{"formula": "gas-phase silylation TS for Ni(CH2CHCH2)2 + Si2H6 → Ni(CH2CHCH2)(SiH3) + SiH3CH2CHCH2", "case": "on the S = 0 spin surface", "xc": "ωB97X-D3(BJ)", "Ni···C separation in the bond undergoing cleavage [Å]": 1.99, "Ni-C Mayer bond order (breaking bond)": 1.31, "interatomic distance of the Si–Si bond undergoing cleavage [Å]": 3.26, "Mayer bond order of the breaking Si-Si bond": 0.07, "Ni-Si distance (forming bond) [Å]": 2.23, "Mayer bond order of the forming Ni-Si bond": 0.72}
{"formula": "La_Hf at the head-to-tail 90° (011) DW in o-Hf0.5Zr0.5O2 (Pca21)", "case": "a twin that exchanges b and c, by the operation (a,c,b), cations ordered in planes that alternate along a, charge -1, defect at (0, 0, 0) of the non-polar parent's cell, one defect per 75 Å² of wall, wall moving with oxygen staying in its cation tetrahedron", "xc": "PBEsol on r2SCAN+rVV10 geometries", "remark": "not checked against measurements; the periodic cell distorts the wall's potential step; the wall slides freely from some places; uncorrected for its images' field, which can attract the wall", "overall barrier to wall passage through the defect, lower-barrier direction [eV]": 0.277, "overall energy barrier for the domain wall to pass the defect, harder direction [eV]": 0.445}
{"formula": "short-circuited Ru(0001)/wurtzite Al0.86Sc0.14N(0001)/Ru(0001) capacitor", "case": "t = 8 cation layers, cation-ordered alloy (minority species in zigzag chains), Ru (hcp) lattice-matched to the film by straining the metal, abrupt monodomain model", "xc": "TASK on r2SCAN+rVV10 geometries", "remark": "the same calculation in r2SCAN+rVV10 missed its lab check; includes any change in the interface's bonding", "ferroelectric modulation of the electron barrier height (polarisation away from minus towards the electrode) [eV]": -0.34}
{"formula": "Pt(111) with 3.7 Cl per nm² on its terrace", "case": "etch step *PtCl3 + *Cl → PtCl4(g) (the Pt is an adatom, and takes Cl from the terrace), 1.07 nm² cell", "xc": "RPBE//r2SCAN+rVV10", "remark": "not checked against measurements; its electronic state is in doubt", "reaction energy excluding product desorption [eV]": 0.30, "reaction energy to the adsorbed product in its lowest form found [eV]": 0.21}
{"formula": "amorphous InGaZnO4 (a-InGaZnO4)", "case": "Zn atom (bonded to 5 O at 1.98 to 2.27 Å), quenched sample no. 3, free of defects", "xc": "DFT (r2SCAN)", "remark": "such values missed their lab check; a learned potential made the glass", "nuclear quadrupole coupling constant C_Q of ⁶⁷Zn [MHz]": 25.9, "quadrupolar asymmetry parameter ηQ": 0.26}
{"formula": "fcc Cu symmetric tilt Σ5 (210)/[001] GB with Cl solute", "case": "Γ = 1/0.86 atoms/nm²", "xc": "DFT-PBEsol", "remark": "only its sign in r2SCAN was checked against measurements", "Δ(2γ_int) per solute atom in the Rice-Wang model, solute at its most stable site on either fracture surface (negative = embrittling) [eV]": -2.82}
{"formula": "amorphous Si3N4 with 4.3 NH2 and 4.3 NH per nm²", "case": "reaction N-H* + Hf(NMe2)4 → N-Hf(NMe2)3* + HNMe2 (Hf(NMe2)4 = tetrakis(dimethylamido)hafnium) at a full inhibitor layer of benzotriazole (bound by benzotriazole + NH2* → C6H4N3* + NH3; 3.4 per nm²), less one molecule per cell,, 1.16 nm² cell, gas at 10 Pa", "xc": "transition-state theory on HSE06-D3(BJ)//r2SCAN+rVV10", "remark": "not checked against measurements; its edge-sharing tetrahedra may be unusually reactive; one patch of a glass that a learned potential made; the slab has a lower form; with estimated vibrations", "log10 of the site-normalised net rate (s⁻¹) at 150 °C, parallel reactions not considered": -14.1, "log10 of the site-normalised net rate (s⁻¹) at 250 °C, parallel reactions not considered": -12.7, "log10 of the site-normalised net rate (s⁻¹) at 350 °C, parallel reactions not considered": -11.7}
{"formula": "otherwise clean Ge(001)-2×1", "case": "reaction SnCl3* → SnCl2* + Cl* (decomposition of an adsorbed fragment; the group's Cl moves to a surface Ge atom that is bonded to its site, and its Sn atom bonds to a surface Ge atom that is bonded to its site) at neighbouring atoms of two dimers in one row (Ge-SnCl3 and Ge-Cl), 2.56 nm² cell", "xc": "r2SCAN+rVV10", "remark": "the initial surface has a lower form; the reference surface relaxed to a lower form; the saddle covers only part of the step; the saddle may be that of another motion; the surface rearranged as it relaxed", "ZPE correction to Ea [eV]": 0.00}
{"formula": "the aqueous cleavage of the Si-Ge bond of SiH(GeH3)(SiH3)-GeH3 (a cluster model of SiGe) by water", "case": "3 further explicit waters, in pure water, associative path", "xc": "PBE0-D3(BJ)/SMD//B3LYP-D4", "remark": "this method missed its lab check; in ωB97M-V/SMD it lies below a neighboring minimum, so is no barrier from that side", "Gibbs free energy of the first transition state (Si-O bond formation and 2 H transfers) relative to the separated reactants at 25 °C [kJ mol⁻¹]": 107.1}
{"formula": "bixbyite indium oxide", "case": "(Ti_{In}–V_{In}) defect complex, charge -1, spin 1/2, on the In site with 6 O at a mean 2.18 Å and the In site with 6 O at a mean 2.19 Å, about C1 symmetry, nucleus: O with 3 In at 2.20 to 2.27 Å, with the most spin", "xc": "r2SCAN on HSE06 geometries", "remark": "this charge is never the stable one", "¹⁷O quadrupolar coupling constant CQ [MHz]": -11.9, "Voronoi atomic spin population ρ [electrons]": 0.759}
{"formula": "wurtzite-structure AlN with an overall cation-site B fraction of 16.7% and the dopants placed only in every other basal plane", "case": "zero stress, Al40B8N48 supercell, lowest-energy unconstrained polarization switching path found for 48 formula units", "xc": "HSE06 on r2SCAN+rVV10 geometries", "calculated bandgap (at the transition state) [eV]": 4.91}
{"formula": "cyclo[CCHCHCHCH] adsorbed on Si-terminated tetragonal MoSi2(112)", "xc": "RPBE//rev-vdW-DF2", "remark": "the same calculation in rev-vdW-DF2 missed its lab check", "energy of formation from CH4(g) and H2(g) [eV]": 6.90}
{"formula": "PF3⁺ + Pt + 2e⁻ fragmentation channel of gas-phase Pt(PF3) under electron ionization", "xc": "r2SCAN-D4//ωB97X-D3(BJ)", "remark": "not checked against measurements; includes a large, rough spin-orbit shift; a ground state's spin is unsure", "thermochemical threshold at 0 K [eV]": 14.25}
{"formula": "adsorbed layer of iodine atoms on ScSi(010) (Sc/Si-terminated, unit cell with c < a < b)", "case": "periodic surface cell of 1.16 square nanometres", "xc": "harmonic free energies on rev-vdW-DF2", "remark": "not checked against measurements; rough, and ignores reactions", "equilibrium surface density of the adlayer, 200 °C, 10 Pa I2 [per nm²]": 6.9, "equilibrium surface density of the adlayer, 300 °C, 10 Pa I2 [per nm²]": 6.9, "equilibrium surface density of the adlayer, 400 °C, 10 Pa I2 [per nm²]": 6.9}
{"formula": "Si(100)-(2×1) with one Cl on each dimer atom and adsorbed Mo(C6H6)2", "case": "coverage 0.85 × 10¹⁴ cm⁻², molecular state", "xc": "HSE06-D3//r2SCAN+rVV10", "remark": "not checked against measurements; the program warned about an electronic state; the gap nearly closes, so it's sensitive to the cell and method", "adsorbate binding energy Eb (more negative = stronger binding) [eV]": -0.80}
{"formula": "Mg–Xe pair (neutral atoms, isolated)", "case": "lowest state identified, atoms colliding head-on, vs. initial relative kinetic energy", "xc": "scalar-relativistic ωB97M-V", "remark": "not checked against measurements", "distance of closest approach r0 at E = 1 eV [Å]": 2.657, "distance of closest approach r0 at E = 3 eV [Å]": 2.213, "distance of closest approach r0 at E = 10 eV [Å]": 1.787, "distance of closest approach r0 at E = 30 eV [Å]": 1.429, "distance of closest approach r0 at E = 100 eV [Å]": 1.054, "distance of closest approach r0 at E = 300 eV [Å]": 0.789}
{"formula": "CoSi2 (cobalt disilicide)", "sg": "Fm-3m", "case": "phosphorus atoms randomly occupying silicon lattice sites, c = 5.8/100 per lattice site, or 9% relative to Si sites only", "xc": "DFT-PBEsol", "atomic RMSD from ideal lattice sites [Å]": 0.05, "largest principal strain against the perfect crystal at equal volume (in any cell, uncertain by up to 2 points) [%]": 0.3}
{"formula": "pristine (100) surface of TiN", "case": "MoOCl4 adsorbed on a full inhibitor layer of acetylacetone (enol) (bound by Hacac → C5H7O2* + ½ H2; 3.4 per nm²), less one molecule per cell,, 1.78 nm² periodic slab model", "xc": "rev-vdW-DF2//r2SCAN+rVV10", "remark": "not checked against measurements; its electronic state is in doubt", "molecular adsorption energy, E(surface + molecule) − E(surface) − E(molecule) [eV]": -2.46}
{"formula": "Al at the coincidence interface of Ru(0001) with Ta-terminated WC-type TaN(0001)", "case": "one solute atom per 1.01 nm², matched at 16:13 surface cells, rotated by 13.9°, TaN strained by 2.2% and 2.2%", "xc": "DFT-PBEsol", "remark": "the same calculation in r2SCAN missed its lab check; an idealized interface, with no sites tried inside the TaN; the conductor would break within itself first", "change in Griffith work of interfacial separation per solute atom (Rice-Wang, negative if embrittling), solute on the TaN fracture surface [eV]": 0.46}
{"formula": "AlMe2(OiPr) adsorbed on fluorinated α-Al2O3(0001), with 15.3 bridging F per nm²", "case": "coverage 0.73 × 10¹⁴ cm⁻², molecular state", "xc": "r2SCAN+rVV10", "adsorption-induced deformation energy of the surface [eV]": 0.02, "adsorbate strain energy (distortion/interaction analysis) [eV]": 0.04, "adsorbate-surface interaction energy E_int at the adsorbed geometry [eV]": -0.59, "ΔEc,nl on adsorption (nonlocal dispersion term) [eV]": -0.40}
{"formula": "the aqueous cleavage of the Ge-F bond of Ge(OH)3-F by water", "case": "3 further explicit waters, in pure water, associative path", "xc": "r2SCAN-D4/SMD//B3LYP-D4", "remark": "this method missed its lab check", "effective activation Gibbs energy at 25 °C (maximum rise above the lowest preceding minimum, reactants included) [kJ mol⁻¹]": 35.0, "log10(k_Eyring/s⁻¹) per bond at 25 °C in pure water": 6.7}
{"formula": "interstitial F in a stack of monoclinic HfO2(010) between TiN(001) electrodes with 3.7 extra O per nm²", "case": "at a distance of 10.7 Å from the surface atomic plane of the electrode at interface 1, within monoclinic HfO2, areal concentration 9.4×10¹³ cm⁻²", "xc": "hybrid DFT (HSE06)", "remark": "one site in one model", "defect charge state q at the Fermi level of the electrode [e]": -1, "electron transfer to the electrode from the defect (QTAIM/Bader), number of electrons": -0.44, "nearest-neighbor distance of the F atom, to Hf [Å]": 2.16, "Bader charge on F [e]": -0.82}
{"formula": "clean Si0.25Ge0.75(001)-2×1", "case": "band of the symmetric Si-H stretch of SiH3 bonded to Si (one mode per cell) at the reacting site after the step SiH4(g) → SiH3* + H* (at the two atoms of one dimer (bare Si and bare Si)), slab model with a cell area of 2.5 nm²", "xc": "DFT-PBEsol", "remark": "the product may have lower forms", "avg. bond length (stretching bonds) [Å]": 1.501}
{"formula": "HfZrO4", "sg": "P21", "case": "S on O's site, an ordered alloy, on the 2a site with 2 Zr + 1 Hf + 1 O neighbours at a mean 2.21 Å, with the pure elements as reservoirs", "xc": "r2SCAN with HSE06 band edges", "remark": "not checked against measurements", "formation energy with the Fermi level at midgap [eV]": 5.12, "equilibrium charge state for a mid-gap Fermi level [e]": 0.00}